Computed values

TiPtTe4 (P-3m1) by HSE06 (remark: doubtful: it includes the strain energy of another functional's geometry) -> E$_{form}$ -0.7 eV atom⁻¹